First-principles data

4H-polytype SiC(11$\bar{2}$0) otherwise covered by H, reaction CH3* → CH2* + H* (decomposition of an adsorbed fragment; the group's H moves to a surface C atom that is bonded to its site) at two bonded surface atoms (Si-CH3 and bare C), surface cell area 1.07 nm² / transition-state theory on HSE06-D3(BJ)//r2SCAN+rVV10 (remark: r2SCAN+rVV10 missed its lab check on barriers) / log10 of the rate constant in s⁻¹ at 1100 °C: 6.5 / log10 of the rate constant in s⁻¹ at 1350 °C: 7.5 / log10 of the rate constant in s⁻¹ at 1600 °C: 8.3
low-density amorphous structure of InGaZnO$_4$ at 4.75 grams per cubic centimetre, O atom (neighbours Zn at 1.84 Å (which has 4 O), Ga at 1.92 Å (4 O), In at 2.08 Å (5 O); 3.6 Å from the defect) at interstitial H (charge -1; as H on metal; nearest metals Ga at 1.7 Å, In at 2.0 Å, In at 2.4 Å, In at 3.2 Å and Ga at 3.4 Å) / HSE06 ΔSCF on r2SCAN geometries (remark: not checked against measurements; a learned potential made the glass; usually not the lowest form at this charge; without the cell's charged background, about 0.2 eV higher per unit of positive charge) / O 1s XPS binding energy shift vs. the mean over O atoms in the defect-free film: -0.48 eV
OH-terminated amorphous SiO$_2$ (4.1 OH nm⁻²), reaction OH* + phenol → OPh* + H2O, 1.45 nm² surface unit cell / HSE06-D3(BJ)//r2SCAN+rVV10 (remark: r2SCAN+rVV10 missed its lab check on barriers; one patch of a glass that a learned potential made; the slab has a lower form) / apparent barrier (transition state vs. separated reactants): 0.35 eV
wurtzite GaN with Zn on 16.7% of the cation sites and Si on 16.7% of the cation sites, (0001) film at 0% biaxial strain, one quasi-random Ga32Zn8Si8N48 cell / r2SCAN+rVV10 / density ρ: 5.740 g/cm^3 / effective polar phonon frequency (⊥ c): 552 1/cm / effective polar phonon frequency (∥ c): 534 1/cm
niobium diboride [P6/mmm], Ru interstitial defect / RPBE on r2SCAN geometries (remark: not checked against measurements; it pushes an atom of B off its site) / dissolution energy of Ru, referenced to bulk Ru: 6.42 eV
charge-compensated Al/Ti co-doped polar orthorhombic Hf$_{0.5}$Zr$_{0.5}$O$_2$ (Pca2_1) with Al on 12.5% and Ti on 6.25% of cation sites and vacancies on 3.12% of O sites, unstressed, disorder represented by a single Hf$_{13}$Zr$_{13}$Al$_4$Ti$_2$O$_{62}$ quasirandom cell / r2SCAN+rVV10 (remark: a more distorted form of the stress-free polar phase is lower) / density ρ: 7.399 g/cm^3 / effective IR-active phonon frequency: 303 1/cm
bond scission of adsorbed AlH$_3$Cl that gives AlH$_2$Cl* and H* on ruthenium (0001) / harmonic transition-state theory on r2SCAN+rVV10//rev-vdW-DF2 (remark: the same calculation in rev-vdW-DF2 missed its lab check on barriers) / log10(k$_1$/s⁻¹), forward step, T = 200 °C: 13.0 / log10(k$_1$/s⁻¹), forward step, T = 300 °C: 13.1 / log10(k$_1$/s⁻¹), forward step, T = 400 °C: 13.1 / log10 of the site-normalized backward rate constant in s⁻¹ at unit coverages, 300 °C: 13.0
aqueous cleavage of the Si-N bond of Si(OSi(OH)3)(OH)2-NHSiH3 (a cluster model of nitride with silica on it) by H3PO4, 3 additional explicit H₂O, etchant at 1 mol L⁻¹, associative reaction path / ωB97M-V/C-PCM//B3LYP-D4 (remark: this method missed its lab check; ωB97M-V's Si-N barriers are far below those from measured etch rates) / Gibbs free energy of activation ΔG‡ at 25 °C for the greatest climb from the reactants or any previously reached minimum: 27.8 kJ/mol / common logarithm of the transition-state theory (TST) rate per bond per second in 1 molar etchant at 25 °C: 7.9
Fe adatom on a free-standing 1H-MoS$_2$ monolayer with a nearest-neighbour S divacancy in the top layer / RPBE on r2SCAN+rVV10 geometries (remark: not checked against measurements; assumes that the spin changes freely) / top-to-bottom penetration barrier (E$_b$) from the as-landed adsorbed state: 2.88 eV / ΔE‡ for upward passage through the sheet, relative to the landing site on the lower face: 1.40 eV
reactant-side complex (gas-phase insertion, SiH$_2$Cl$_2$ + SiH$_2$ → SiH$_2$ClSiH$_2$Cl), multiplicity = 1 / ωB97M-V//ωB97X-D3(BJ) (remark: not checked against measurements) / H − H(separated reactants) at 298 K: -73.4 kJ/mol
monoclinic gallium sesquioxide, C interstitial defect, overall spin moment 1 μB when the defect charge is +3, 0 μB when it is +2, metastable arrangement when it is +3 / HSE (remark: one charge is never the lowest (negative U)) / total mass-weighted distortion ΔQ (+3/+2): 5.86 amu^½ Å / maximum displacement of any atom between the q = +3 and q = +2 geometries: 0.79 Å
gaseous Ni(CO)3(SMe2)⁻, doublet, in loosely held pieces, anion of: tricarbonyl(dimethyl sulfide)nickel / ωB97X-D3(BJ) / shortest Ni–C distance: 1.772 Å / R_Ni–S: 4.812 Å